Simulation summary

Within HSE06, the (10-10) face of hexagonal Ge2 Mo3 Si1 Ti3 (space group P-62m) (film thickness 18.1 Å) is found to have an electron work function of 4.2 eV.
The (10-11) face of rhombohedral Co3 Rh2 (space group R-3m) (film thickness 11.2 Å) was studied in optPBE-vdW, where its electron work function equals 4.8 eV.